Computed values

We ran the learned potential PET-OMATPES, at its own relaxed structure and not DFT's on orthorhombic Mo3NiP3Ru2 [Amm2] and found that its volume in a learned potential, at its own relaxed structure is 13.12 Å³ per atom, its formation energy in a learned potential, at its own relaxed structures is -0.522 eV per atom and its energy above rivals in a learned potential, at its own relaxed structures is 32 meV per atom. When orthorhombic Li2Mn3S4 [Pban] is calculated with r2SCAN+rVV10, the net magnetic moment is 0.0 μB/atom. When orthorhombic Ag2KNbSe4 [Ama2] is calculated with HSE06, the theoretical least direct gap is 2.16 eV. We ran r2SCAN+rVV10 on rhombohedral BiBrMnSe2 [R-3m] and found that its largest atomic moment is 4.55 μB, its magnetisation is 0.00 T and its lead of parallel spins over the best other order is -1 meV per magnetic atom. We ran r2SCAN on trigonal LaO6OsTc [P312] and found that its net magnetic moment is 0.0 μB/atom. When B3 magnesium sulfide is calculated with PBE, the formation energy is -1.4 eV/atom. Experiment gives MgS (rocksalt, Fm-3m) a formation enthalpy of -347.2 kJ/mol (298 K). When tetragonal Cs5GdO4 [I-4] is calculated with PBE, the formation energy is -1.6 eV/atom. We ran DD-r2SCANH with spin-orbit coupling on tetragonal CdGeSe4Tl2 [I-42m] and found that its excess of the least direct gap over the band gap by DD-r2SCANH is 0.00 eV. When FeCr2Cl6 [Pnnm] is calculated with r2SCAN+U, the density is 3.05 g/cm³ and the energy above competing phases is 23 meV/atom. When hexagonal GaIr2Pa [P6_3/mmc] is calculated with PBEsol, the density is 15.99 g/cm³ and the states at Fermi level is 0.62 per eV per atom. When YAcS3 [Pnma] is calculated with HSE06, the theoretical band gap is 1.6 eV. When orthorhombic O5Rb2SrW [Cmcm] is calculated with r2SCAN, the formation energy is -2.4 eV/atom. We ran PBE on tetragonal CsMnP [P4/nmm] and found that its volume is 34 Å³/atom. When monoclinic Lu4O9Sr3 [C2/m] is calculated with r2SCANh, the formation energy is -3.5 eV/atom. We ran r2SCAN on monoclinic Cr5Na4O10 [C2/m] and found that its largest atomic moment is 2.32 μB, its magnetisation is 0.00 T, its size of the spin polarisation at Fermi level is 0.0 % and its lead of parallel spins over the best other order is -13 meV per magnetic atom. We ran r2SCAN on cubic Ag3GeO4 [P-43n] and found that its formation energy is -0.8 eV/atom.